Simulation summary

Q: What does r2SCAN + Landauer transport give for the Σ3 [1-10] asymmetric tilt grain boundary joining (11-1) and (-1-15) grain faces in CsCl-type NiAl (remark: this method missed its lab check on pure metals' clean boundaries)?
A: The RA is 0.522 fΩ m², the mean electron reflectance with the (11-1) grain as the incident side is 37.8 %, the mean electron reflectance with the (-1-15) grain as the incident side is 32.3 % and the ballistic Landauer conductance per unit area is 0.6721 ×10¹⁵ S/m².

Task: estimate the LAK with a full core hole on r2SCAN geometries result for an O atom (neighbours Zn at 1.91 Å (which has 4 O), Zn at 2.04 Å (5 O), Zn at 2.06 Å (4 O), In at 2.14 Å (6 O)) in amorphous InGaZnO4 of low density (5.53 g/cm³) (defect-free, quenched sample 1, 1 eV broadening, energy scale calibrated to ZnO's measured peak) (remark: not checked against measurements; a learned potential made the glass).
Answer: peak absorption cross section at the oxygen K edge (1st peak out of 4) 1.24 Mb, peak absorption cross section at the oxygen K edge (2nd peak out of 4) 0.62 Mb, O K-edge XANES peak cross-section (peak 3 of 4) 0.48 Mb and O K-edge absorption cross section at the 4th of 4 peaks 0.37 Mb

Q: What does LAK on r2SCAN geometries give for As-site-doped GaAs (F-43m) with 6.9×10²⁰ S atoms per cm³ (3.12% of that sublattice) (periodic neutral impurities, r2SCAN lattice of the undoped host, spin-orbit coupling neglected) (remark: the same calculation in HSE06 missed its lab check)?
A: The calculated band gap change of the undoped host at the same electron concentration in a jellium background is -0.007 eV.

Q: What does rev-vdW-DF2//r2SCAN+rVV10 give for the reaction O-Si(nPr)Cl2* + H2O → O-Si(nPr)Cl(OH)* + HCl (co-reactant's ligand exchange; following O-H* + Si(nPr)Cl3 → O-Si(nPr)Cl2* + HCl; the grafted Si is bonded to one O of the surface) on amorphous SiO2 with 4.1 OH/nm² (surface cell area 1.45 nm²) (remark: r2SCAN+rVV10 missed its lab check on barriers; a lower path may exist; one patch of a glass that a learned potential made)?
A: The activation energy with respect to the adsorbed reactant is 0.79 eV, the relative energy of the transition state (zero = separated reactants) is 0.29 eV and the reverse activation barrier measured from the adsorbed final state is 0.67 eV.

Task: estimate the HSE06 result for interstitial H near the interface of amorphous HfO2 on amorphous In3GaZn2O8 (7.0 Å into the amorphous In3GaZn2O8 from interface 2, bonded to 1 O at charge +1, bonded to 2 In at charge -1) (remark: one site in one model; its depth differs with its charge).
Answer: net magnetic moment (spin only) in charge state -1 0.00 μ_B, shortest bond length of the H atom, to In, charge state -1 1.853 Å and intrinsic atomic orbital charge, H atom, q = -1 -0.23 e

Q: What does HSE06 on r2SCAN+rVV10 geometries give for vacancy-compensated Gd-doped Pca2₁ ZrO2, Gd on 6.25% of cation sites and vacancies on 1.56% of O sites (ε = -3% (biaxial), (001) film, Zr30Gd2O63 SQS supercell, uniform P reversal along the tetragonal-mediated path) (remark: 4f levels left out)?
A: The calculated bandgap (at the transition state) is 5.3 eV.

Task: estimate the r²SCAN result for O_i in a-In-Ga-Zn-O (In:Ga:Zn = 1:3:6) (site whose q = 0 optimized structure is a peroxide, cation distances 1.92 Å (Ga) and 2.23 Å (Zn) for one O, 1.92 and 1.94 Å (both Ga) for the other) (remark: a learned potential made the glass; not checked against measurements, and a related check on crystals missed; a single hole may be bound too weakly; one site in one model; a lower form of another sort isn't counted).
Answer: (0/−1) thermodynamic transition level below the conduction band edge 0.70 eV, (−1/−2) thermodynamic transition level below the conduction band edge 1.49 eV, (0/−1) thermodynamic transition level above the valence band edge 0.81 eV and (−1/−2) thermodynamic transition level above the valence band edge 0.02 eV

Task: estimate the ωB97M-V//ωB97X-D3(BJ) result for gaseous TaH2 (name: tantalum dihydride) (remark: a ground state's spin is unsure).
Answer: spin degeneracy of the electronic ground state 4

Q: What does CCSD(T)//ωB97X-D3(BJ) give for gaseous Pt(O2CH) (name: (formato)platinum) (remark: not checked against measurements)?
A: The adiabatic ionization energy (AIE) is 8.45 eV, the EA_v is 1.73 eV, the AEA (anion rearranges) is 2.42 eV and the vertical detachment energy (VDE) of the structurally rearranged anion is 2.96 eV.

Task: estimate the PBEsol ΔSCF on r2SCAN+rVV10 geometries result for a surface Mo atom (bonded to 2 O and 10 Mo, and to O of the adsorbate; 1.1 Å below the adsorbate-free surface's top heavy atom) beside intact adsorbed iPrOH on Mo(110)-(2×1) with 0.5 ML of O in threefold hollow sites (surface coverage 0.89 nm⁻²).
Answer: binding energy of the Mo 3d5/2 photoemission line (zero at the Fermi level, calibrated using one measured line) 228.32 eV and molybdenum 3d5/2 core-electron binding energy shift (ΔCEBE) from the same level in the substrate 0.43 eV

Q: What does LAK on r2SCAN geometries give for Si3Ge (P-4m2) with Bi on 12.5% of the Ge sites (1.5×10²¹ cm⁻³) (ordered alloy, periodic array of neutral dopants, at the undoped r2SCAN lattice, no spin-orbit coupling) (remark: the same calculation in HSE06 missed its lab check; the Fermi level is uncertain; the sampled k-points may miss some valleys)?
A: The Fermi level position above the VBM is 1.263 eV.

Task: estimate the ωB97M(2)//PBE0-D3(BJ) result for the gas-phase reaction Hf(OtBu)4 → Hf(OtBu)3 + OtBu (remark: not checked against measurements).
Answer: BDE_298 504.0 kJ/mol

Task: estimate the ωB97M-V//ωB97X-D3(BJ) result for the product complex for the gas-phase ligand-exchange reaction Si(OCH3)4 + Al(CH3)3 → Si(CH3)(OCH3)3 + Al(CH3O)(CH3)2 (S = 0) (remark: not checked against measurements).
Answer: enthalpy at 298 K with respect to the infinitely separated reactants -122.7 kJ/mol

Task: estimate the r2SCAN+rVV10 result for tricarbonyl(trimethylenemethane)ruthenium adsorbed on a full inhibitor layer of CF3COOH (bound by CF3COOH + NH2* → C2O2F3* + NH3; 3.4 per nm²) on amorphous Si3N4 with 4.3 NH2 and 4.3 NH per nm² (1.16 nm² cell) (remark: not checked against measurements; one patch of a glass that a learned potential made; the slab has a lower form).
Answer: molecular E_ads, negative for exothermic adsorption -0.61 eV

Q: What does r²SCAN give for tetragonal (P42/nmc) HfO2 with Er on 6.25% of the cation sites and compensating vacancies on 1.56% of the O sites (stress-free, one quasi-random Hf30Er2O63 cell) (remark: the same calculation in r2SCAN+rVV10 missed its lab check; the tetragonal cell is distorted, and is tetragonal only on average; linear only in small fields; functionals disagree widely)?
A: The one third of the trace of the static dielectric tensor at fixed strain is 39.7, the minimum principal value of the static relative permittivity tensor at fixed strain is 20.5, the ε_2^S (static, ε_1^S ≤ ε_2^S ≤ ε_3^S, principal values) is 39.9 and the largest eigenvalue of the static dielectric tensor at fixed strain is 58.6.

Q: What does r2SCAN + Boltzmann transport with a constant mean free path give for K4Au7Ge2 (R-3m) (r2SCAN structure) (remark: this method missed its lab check)?
A: The ordinary Hall coefficient for B ∥ a and ω_cτ ≪ 1 at 295 K (R_H < 0 for electrons) is -3.12 ×10⁻¹⁰ m³/C, the low-field ordinary R_H (295 K, H ∥ c) is -24.0 ×10⁻¹⁰ m³/C and the low-field ordinary Hall constant at 295 K, averaged over field directions (positive if hole-like) is -10.1 ×10⁻¹⁰ m³/C.